Simulation summary

TiNbNi3Al3 (R3m, No. 160) was studied in DFT-PBEsol, where its electronic density of states near the Fermi level (within about 0.2 eV) equals 0.349 states/eV per atom. Within DFT-PBE, γ-Si3N4 (Fd-3m, No. 227) is found to have a calculated E_g^dir of 3.447 eV. Measurements on Si3N4 (Fd-3m) find a band gap of 5.05 eV (γ, spinel, direct). PbSi4C5 (R3m, No. 160) ((0001) biaxial strain, ε = -2.4%) was studied in DFT-PBE, where its lowest q = 0 optical phonon frequency ν_opt (minus sign if imaginary) equals 73.54 cm-1. TiNbRu4IrAl3 (Amm2, No. 38) ((100)-plane biaxial strain: -2.25%, cell clamped out of plane) was studied in DFT-r2SCAN, where its mean nearest-neighbour distance equals 2.529 angstrom, its smallest first-neighbour distance of titanium equals 2.471 angstrom and its longest Ti bond length in the first coordination shell equals 3.178 angstrom.